DFT results

Task: estimate the RPBE//rev-vdW-DF2 result for HCOO_ads on molybdenum (110) (remark: the same calculation in rev-vdW-DF2 missed its lab check).
Answer: reaction energy to form it from the gases H₂O, CH₄ and H₂ 0.98 eV

Q: What does r2SCAN give for interstitial O in a non-crystalline In-Ga-Zn mixed oxide (In:Ga:Zn = 1:4:1 by moles of metal) (at a site where it rests at charge 0 as a peroxide ion, with O bonded to In at 2.19 Å, In at 2.19 Å, and O bonded to Ga at 1.87 Å, In at 2.27 Å, Fermi level at the conduction band minimum, against ½O2) (remark: a learned potential made the glass; not checked against measurements, and a related check on crystals missed; one site in one model)?
A: The formation energy in charge state 0 is 0.31 eV.

Task: estimate the r2SCAN+rVV10//rev-vdW-DF2 result for CH2 adsorbed on Si-terminated CoSi2(111) precovered with 5.4 Cl per nm² (1.12 nm² cell) (remark: the same calculation in rev-vdW-DF2 missed its lab check on clean surfaces; the surface itself rearranges; the layer rearranges into a lower form than its reference).
Answer: formation energy referenced to gas-phase CH₄ and H₂ 0.84 eV and adsorption energy difference from the bare surface (positive if weaker) 0.08 eV

Task: estimate the HISS result for interstitially incorporated C close to where the SiO₂ film meets the 4H-SiC(11-20) substrate (0.9 Å into the amorphous SiO2 from interface 1, bonded to 1 C + 2 Si at charge +2, bonded to 1 C + 2 Si at charge -2, Fermi level at the VBM of 4H-SiC, against graphite) (remark: one site in one model; includes a wider rearrangement of the stack; the defect moves or rebonds away from this site; not checked against measurements).
Answer: defect formation energy in charge state -1 7.12 eV

Q: What does optB88-vdW//rev-vdW-DF2 give for adsorbed Ru(CH₃C(CH₂)C(CH₂)CH₂)(CO)₃ on the aluminum-terminated (100) surface of RuAl (remark: the same calculation in rev-vdW-DF2 missed its lab check; some starts fell apart, so it may be short-lived)?
A: The formation energy ΔEf with respect to solid ruthenium and gaseous CH₄, H₂O and H₂ is 8.59 eV.

Task: estimate the DD-PBE0 result for nitrogen substituting for oxygen in amorphous indium zinc oxide with In:Zn = 2:1 (at an O site originally bonded to Zn at 1.96 Å, Zn at 2.04 Å, In at 2.13 Å, In at 2.20 Å, Fermi level at the conduction band minimum, against ½N2 and ½O2) (remark: a learned potential made the glass; not checked against measurements, and a related check on crystals missed; one site in one model).
Answer: formation energy in charge state +1 5.81 eV and formation energy in charge state -1 4.01 eV

Task: estimate the rev-vdW-DF2 result for SiClOH surface species on an MoSi₂(112) slab (tetragonal, Si-terminated) (remark: this method missed its lab check).
Answer: formation energy relative to H₂O(g), SiH₄(g), HCl(g) and H₂(g) -2.27 eV

Task: estimate the optB88-vdW//rev-vdW-DF2 result for SiClOC(CH3)(CHC(CH3)(O)) adsorbed on Ni/Si-terminated NiSi(111) (remark: the same calculation in rev-vdW-DF2 missed its lab check).
Answer: formation energy w.r.t. CH₄(g), H₂O(g), SiH₄(g), HCl(g) and H₂(g) 1.55 eV

Q: What does rev-vdW-DF2 give for CHC* on I-precovered Rh(111), 3.0 I nm⁻² (1.01 nm² cell) (remark: this method missed its lab check on clean surfaces)?
A: The formation energy referenced to gas-phase CH₄ and H₂ is 2.57 eV and the adsorption energy difference from the bare surface (positive if weaker) is 0.13 eV.

Task: estimate the r2SCAN+rVV10//rev-vdW-DF2 result for AlCl₃I adsorbed on the Al-terminated (110) surface of γ-TiAl (remark: the same calculation in rev-vdW-DF2 missed its lab check; some starts fell apart, so it may be short-lived; the slab's lower magnetic state isn't used).
Answer: formation energy ΔEf with respect to solid aluminum and gaseous HCl, HI and H₂ -6.06 eV

Task: estimate the rev-vdW-DF2 result for Ru(cyclo[CCHCHCHCHCH])(ads) on ruthenium (10-15) (remark: this method missed its lab check).
Answer: formation energy referenced to solid Ru and gas-phase CH₄ and H₂ 4.72 eV

Task: estimate the r2SCAN+rVV10//rev-vdW-DF2 result for SiCl adsorbed on the Si-terminated Mo₃Si(110) surface (remark: the same calculation in rev-vdW-DF2 missed its lab check).
Answer: reaction energy to form it from the gases SiH₄, HCl and H₂ -1.52 eV